First-principles data

[DFT (PBEsol)] CoNi3SiPb3 in Pm: density ρ = 10.97 g/cm^3, average nearest-neighbor distance = 2.411 Å, cell parameter a = 6.036 Å, unit-cell parameter b = 3.536 Å, c-axis length = 6.277 Å, conventional-cell β = 92.05 degrees
[LAK] Cd2TiSnO6 in R3, +1% biaxial strain in the (0001) plane: calculated min. direct gap = 3.072 eV
[PET-OMat-S (machine-learned potential)] Sr2HfSnO6 in P4/mmm, at 6 GPa: Hill shear modulus = 99.53 GPa, Young's modulus E in the Hill approximation = 252.3 GPa, elastic constant C11 = 309.4 GPa, elastic constant C12 = 143.2 GPa, elastic constant C13 = 92.42 GPa, elastic constant C33 = 353.5 GPa
[PW91] ZrVSe4 in Pc, +1.6% biaxial strain in the (001) plane: total magnetic moment per atom = 0.18 μB per atom
[PW91] NbBi in I41md (remark: without LO-TO splitting): highest phonon wavenumber at q = 0 (without LO–TO splitting) = 199 cm⁻¹
[DFT (PBE)] Cs2ZnBr4 in Pnma, +1.5% uniaxial strain along [010]: calculated min. direct gap = 3.840 eV
[PET-OMAD-S+D3(BJ) (machine-learned potential)] BiSbTe3 in R3m: cell volume per atom = 30.6 Å³/atom
[DFT (PBEsol)] Ga5AlN6 in Cm, -1.2% biaxial strain in the (001) plane: maximum distance from Al to its first-shell neighbors = 1.895 Å, ε_zz (z normal to the (001) plane) = 0.907 %